With HSE06 ΔSCF on r2SCAN+rVV10 geometries, we obtain for a surface Hf atom (bonded to 5 O, and to F of the adsorbate; 1.0 Å below the adsorbate-free surface's top heavy atom) beside reacted NF3 (split into NO (with O from the slab, with no bond to the surface) and 3 × F (on Hf)) on bare monoclinic-phase HfO2 (-111) substrate (areal coverage of 0.76 per square nanometer) (remark: its lab check passed, but had no case like this; its calibration, in a metal, may not carry over; other products may be lower; less sure for a transition metal in a compound) a Hf 4f7/2 binding energy (referenced to the vacuum level of the adsorbate-free surface, calibrated to one measured line) of 22.11 eV.